r2SCAN+rVV10 gives the etch step (*Ge)2(*GeF)SiF + F2(g) → (*Ge)(*GeF)SiF2 + *GeF (F2 breaking the Si-Ge back bond; Ge in place of three of the site's Si neighbours) on Si(100)-(2×1):F with one F per dimer atom (1.18 nm² surface cell) a bond length d_Si–F in the product for the bond formed in the reaction of 1.58 angstrom and a bond length d_Ge–F in the product for the bond formed in the reaction of 1.83 angstrom.